Simulation summary

Calculations on an interstitial Ta atom in Si2CN4 (silicon carbodiimide nitride) (Aea2) with r2SCAN with HSE06 band edges + a polaron self-interaction correction (remark: a lower state may be missing; such peaks were too low in GaN) yield a free-to-bound emission peak (radiative electron capture, initial q = 0) of 1.95 eV.